First-principles data

Task: estimate the r2SCAN result for Ho3CoO6 (Cmc21).
Answer: mean atomic volume 13.0 Å3/atom